With GGA-PBEsol, we obtain for LaTi2O6 (I-42m) a formation energy of -2.95 eV per atom.
Calculations on YScC3N6 (Cm) with BLYP yield a formation energy of -0.91 eV per atom.
Calculations on BaMg2AuAg (I4mm) with mBEEF (remark: doubtful: it includes the strain energy of another functional's geometry) yield a formation energy of -0.52 eV per atom.
Calculations on a sheet of W2SeTe3 (P21/m) (1 layer) with rev-vdW-DF2 yield a formation energy of -0.08 eV per atom.
With GGA-PBEsol, we obtain for barium metaniobate (Pbam) a formation energy of -2.95 eV per atom.
Calculations on Ta2IrAl3 (P63/mmc) with r²SCAN yield a formation energy of -0.66 eV per atom.
Calculations on alpha-trizinc divanadate with mBEEF (remark: doubtful: it includes the strain energy of another functional's geometry) yield a formation energy of -2.11 eV per atom.
With r²SCAN-L, we obtain for NaZrS2 (R-3m) (remark: doubtful: it includes the strain energy of another functional's geometry) a formation energy of -1.70 eV per atom.
With MS-B86bl, we obtain for Ga3SiCP2N (Pm) a formation energy of -0.11 eV per atom.
Calculations on L12 Co3Pd with AM05 (remark: doubtful: it includes the strain energy of another functional's geometry) yield a formation energy of 0.10 eV per atom.
With HSE, we obtain for Pt5Ge (C2/m) (remark: doubtful: it includes the strain energy of another functional's geometry) a formation energy of -0.30 eV per atom.
Calculations on Ba5O4 (I4/m) with AM05 yield a formation energy of -2.32 eV per atom.